[PBEsol+D3(BJ)] hexagonal indium monotelluride (space group #187), V_Te^{0} defect (site 1 of 2), Te-rich case, periodic cell with 32 atoms (remark: doubtful: it includes the strain energy of another functional's geometry): ΔE_f = 2.52 eV
[PBE] trigonal C2SiW (space group #156), C_W^{0} defect (site 2 of 2), 32-atom supercell, elemental reference states (remark: doubtful: it includes the strain energy of another functional's geometry): ΔE_f = 1.60 eV